DFT results

At the r2SCAN+rVV10 level, a film of tetragonal Nb5Te4(110) on TiO2(100) (P4_2/mnm) (remark: this method failed a lab check: work of separation) shows an interface separation energy of 0.56 J m⁻².

According to r2SCAN with HSE06 band edges, a Ta2C/β-Ga2O3(001) Schottky junction (remark: this method failed its lab check) has an n-type barrier height of 0.21 eV and a p-type barrier height of 3.98 eV.

At the r2SCAN+rVV10 with HSE06 band edges level, cubic Mg2Si(111) grown on hexagonal BaAgP(0001) shows a valence band discontinuity ΔEv (positive if higher in Mg2Si) of -0.40 eV and a conduction band discontinuity ΔEc (positive if higher in Mg2Si) of -0.60 eV.

At the r2SCAN+rVV10 level, Fm-3m Co2MnSi(110) on F-43m SiC(110) shows a shortest film–substrate distance of 1.97 Å and a dipole-induced potential shift at the interface of -0.51 eV.

According to r2SCAN+rVV10, a film of Pd(111) on TiO2(101) (anatase structure) has a metal–substrate distance of 1.99 Å.

At the r2SCAN+rVV10 level, a film of Cu3Au(111) on RhSi(110) (FeSi structure) shows a work of interfacial separation per unit area of 2.71 J m⁻², a work of adhesion (capped at twice the metal surface energy) of 2.71 J m⁻², a θc of 48 deg and a metal–substrate distance of 1.63 Å.

According to r2SCAN with hybrid band edges, amorphous Nb2O5 on monolayer WS2 (remark: a learned potential made the glass; this method failed its lab check) has a conduction band discontinuity ΔEc (positive if higher in Nb2O5) of -0.037 eV and a valence band discontinuity ΔEv (positive if higher in WS2) of 3.216 eV.

According to r2SCAN+rVV10, Pnnm RuAs2(010) on I-42d ZnGeP2(101) has an interface separation energy of 1.12 J m⁻², a shortest film–substrate distance of 2.39 Å and a dipole-induced potential shift at the interface of 0.18 eV.

According to r2SCAN+rVV10, a film of TiSi2(001) (Fddd) on hexagonal Hf5Al3N(0001) has an interface separation energy of 3.59 J m⁻², a shortest film–substrate distance of 1.88 Å and a V_CPD of 0.63 eV.

According to r2SCAN+rVV10 with HSE06 band edges, cubic HfO2(111) grown on orthorhombic AlGaN2(010) [wurtzite (10-10)] has a valence band discontinuity ΔEv (positive if higher in HfO2) of -1.21 eV and a conduction band discontinuity ΔEc (positive if higher in HfO2) of -0.17 eV.

At the r2SCAN+rVV10 level, Pm-3m Ti3InN(100) on P21/m MoTe2(001) shows an interface separation energy of 1.23 J m⁻², a shortest film–substrate distance of 2.70 Å and a V_CPD of -1.04 eV.

At the r2SCAN with HSE06 band edges level, a Mo3Os/SiGe(110) Schottky junction (remark: this method failed its lab check) shows an n-type barrier height of 0.76 eV and a p-type barrier height of 0.27 eV.

At the r2SCAN with HSE06 band edges level, a LaSe/β-Ga2O3(100) Schottky junction (remark: this method failed its lab check) shows an n-type barrier height of 0.55 eV and a p-type barrier height of 3.63 eV.

At the r2SCAN+rVV10 level, a film of Al(001) on LiYF4(112) (scheelite structure) (remark: this method failed a lab check: a work of adhesion's change between two substrates) shows a work of interfacial separation per unit area of 0.33 J m⁻², a work of adhesion (capped at twice the metal surface energy) of 0.33 J m⁻² and a θc of 137 deg.

According to r2SCAN+rVV10 with HSE06 band edges, chalcopyrite MgGeP2(110) grown on orthorhombic PtO2(010) has a valence band discontinuity ΔEv (positive if higher in MgGeP2) of 0.62 eV and a conduction band discontinuity ΔEc (positive if higher in MgGeP2) of 0.59 eV.

According to r2SCAN+rVV10 with dielectric-dependent hybrid r2SCAN band edges, tetragonal ZnGeAs2(101) grown on tetragonal ZnGeP2(101), coincidence cell 2 (remark: not checked against measurements) has a valence band discontinuity ΔEv (positive if higher in ZnGeAs2) of 0.49 eV and a conduction band discontinuity ΔEc (positive if higher in ZnGeAs2) of -0.41 eV.

According to HSE06 with spin–orbit coupling, InAsSb (Sb content 50%)/AlGaSb (Al content 6.25%), strained to GaSb (001) has a conduction band discontinuity ΔEc (positive if higher in Al0.0625Ga0.9375Sb) of 0.628 eV, a valence band discontinuity ΔEv (positive if higher in InAs0.5Sb0.5) of -0.063 eV, a calculated energy gap of InAs0.5Sb0.5 of 0.074 eV and a calculated energy gap of Al0.0625Ga0.9375Sb of 0.640 eV.

At the r2SCAN meta-GGA level, crystalline Nb3Al on amorphous ZrO2 with 4.5 O/nm² between them (remark: a learned potential made the glass; this method failed its lab check) shows an eWF of 3.731 eV.

According to r2SCAN+rVV10 with HSE06 band edges, R-3m KTbS2(10-14) on F-43m CdSe(110) (remark: 4f levels left out) has a valence band discontinuity ΔEv (positive if higher in KTbS2) of -0.35 eV and a conduction band discontinuity ΔEc (positive if higher in KTbS2) of 1.40 eV.

At the r2SCAN with HSE06 band edges level, an AuZn/AlN(0001) Schottky junction (remark: this method failed its lab check) shows an n-type barrier height of 2.27 eV and a p-type barrier height of 3.34 eV.

At the r2SCAN with HSE06 band edges level, crystalline Hf3ScC4 on top of HfSiO4, interfacial oxygen 4.5 nm⁻² (remark: a learned potential made the glass; doubtful) shows a p-type barrier height of 4.858 eV.

According to r2SCAN with HSE06 band edges, a WRh3/4H-SiC(0001) Schottky junction (remark: this method failed its lab check) has an n-type barrier height of 1.81 eV and a p-type barrier height of 1.33 eV.

At the r2SCAN+rVV10 level, a film of orthorhombic YGe(010) on cubic Xe(110) (remark: this method failed a lab check: work of separation) shows an interface separation energy of 0.20 J m⁻².

According to r2SCAN+rVV10 with HSE06 band edges, Im-3m Mo(100) on Pmc21 AlInN2(010) [wurtzite (10-10)] (remark: this method failed a lab check: a barrier's change between two metals on one substrate) has an n-type barrier height of 0.63 eV and a p-type barrier height of 1.89 eV.